DFT results

formula & space group & case & functional & remark & result \\
\hline
Cd2CsRb3Sn2 & Pm, no. 6 & neutral vacancy on the Rb sublattice (site 1 of 3), 32-atom cell & B1WC & doubtful & net spin magnetic moment per cell 1 μ_B \\
GeSSe9Sn4 & P1, no. 1 & neutral native S interstitial, 30-atom cell & r2SCAN+D3(BJ) & doubtful & net spin magnetic moment per cell 0.244 μ_B; maximum local spin moment 0.044 μ_B \\
2H-GaP & - & Nb on the Ga site, 1 in 18 & GGA-PBEsol & - & net spin magnetic moment per cell 1.998 μ_B; maximum local spin moment 1.097 μ_B \\
delafossite LaCuO2 & R-3m & Rh substituting for Cu, 1 in 8 & GGA-PBEsol & - & net spin magnetic moment per cell 2 μ_B; maximum local spin moment 1.427 μ_B \\